DFT results

an optimally tuned hybrid (PBE-based) predicts that Ga4SiO8 [C2/m] has a tuned percentage of short-range HF exchange of 29.5 % and a spread Ω of the Wannier function used in the optimal tuning of 0.92 Å². r²SCAN predicts that the (121) surface plane of Ti2Zn2Al [P4/m, No. 83] (slab: large) has a ΔE_H* (r2SCAN) of -1.07 eV, an adsorption energy of OH calculated with the r²SCAN functional of -2.37 eV and an E_ads(H) − E_ads(OH) (r²SCAN) of 1.30 eV. HSEsol gives KAgBiCl5 [C2/c, No. 15] an E_form of -1.20 eV per atom. r²SCAN gives the (101) surface plane of CaPd4Sb2 [P4_2/mnm, No. 136] an E_surf of 1.04 J/m2. r²SCAN predicts that Ni3RhGa4 [R3, No. 146] has a magnetic moment of 0.00 Bohr magnetons per atom. r²SCAN+rVV10 gives a neutral indium monovacancy in In2BiSe [I4_1/amd, No. 141] (In-rich) an energy of formation of 0.75 eV. r²SCAN gives V2B [I4/mcm] an elongation of the equilibrium crystal habit of 1, a flatness of the equilibrium crystal shape of 1.09, a proportion of the equilibrium particle surface occupied by the dominant facet type of 42 %, an area-averaged γ of the equilibrium crystal shape (ECS) of 3.49 J/m2, an E_f of a 5 nm nanoparticle of -0.329 eV per atom and a sphericity of the equilibrium crystal shape of 0.98. r²SCAN+U gives Ba16NiSc7Mo8O48 [Fmmm, No. 69] a largest atomic magnetic moment of 1.73 μ_B, a saturation magnetization of 0.00 T and a FM stabilisation energy against the most favourable competing order of -6 meV per magnetic atom. r²SCAN gives Ba3Ti3O8 [C2/m, No. 12] an incompressibility of 145 GPa. r²SCAN with the RPA's correction predicts that a neutral platinum monovacancy in YPt5Si [P4/mmm, No. 123] has a Pt vacancy formation energy with RPA correction of 1.52 eV. r²SCAN predicts that the (42-1) surface plane of Ag4BiIn3(SeO4)8 [C2/m, No. 12] has an E_surf of 0.38 J/m2. derived from HSE06, and from the study of self-trapping (r²SCAN, with the carrier's self-interaction removed), with any spin-orbit correction gives Ti3GeO8 [Cmmm] a calculated band gap (including any spin-orbit correction) minus the self-trapped hole level depth of 2.49 eV.